Computed values

formula  space group  system  functional  result
wurtzite AlN  P63mc  Li on Al's site next to a vacancy of N, charge +2, spin 1/2, about Cs symmetry, nucleus: N with 3 Al at 1.82 to 1.85 Å and 1 Li at 1.86 Å, 3.31 Å from the atom with the most spin, mean of 2 alike  HSE06 hybrid DFT  isotropic part of the nitrogen-14 hyperfine tensor 3.42 MHz; ¹⁴N anisotropic hyperfine constant b (A∥ = a + 2b) 2.54 MHz; ¹⁴N quadrupole coupling constant e²qQ/h -0.60 MHz; asymmetry parameter η 0.35; Voronoi atomic spin population ρ 0.047 electrons; atomic s spin population ρ_s (PAW sphere) 0.002 electrons
GaN  -  Mn_{Ga}–Sc_{Ga} pair, charge -1, spin 5/2, about Cs symmetry, nucleus: N with 3 Ga at 1.90 to 1.91 Å and 1 Mn at 2.07 Å, 2.07 Å from the atom with the most spin  DD-PBE0 on HSE06 geometries  isotropic part of the nitrogen-14 hyperfine tensor 1.33 MHz; ¹⁴N anisotropic hyperfine constant b (A∥ = a + 2b) 0.33 MHz; ¹⁴N quadrupole coupling constant e²qQ/h -1.49 MHz; Voronoi atomic spin population ρ 0.068 electrons